Computed values

1. Co(cyclo[CCHCHCHCH])(CO)2 adsorbed on Si-terminated CoSi2(111): rev-vdW-DF2 (remark: some starts fell apart, so it may be short-lived) shortest Co–Si bond length between adsorbate and surface 2.52 Å, shortest Co_ads–Co_surf distance 2.74 Å, shortest C–Si bond length between adsorbate and surface 1.87 Å, longest Co-C bond length in the adsorbate 2.14 Å, r<sub>max</sub>(C–C), adsorbate-internal bonds 1.45 Å, longest C-O bond length in the adsorbate 1.19 Å
2. CoH(PF<sub>3</sub>)<sub>2</sub>* on Co/Si-terminated CoSi(100): rev-vdW-DF2 shortest Co–Si bond length between adsorbate and surface 2.25 Å, shortest Co_ads–Co_surf distance 2.64 Å, shortest H–Co bond length between adsorbate and surface 1.68 Å, longest Co-P bond length in the adsorbate 2.08 Å, longest F-P bond length in the adsorbate 1.61 Å, Co–H bond distance in the adsorbate 1.66 Å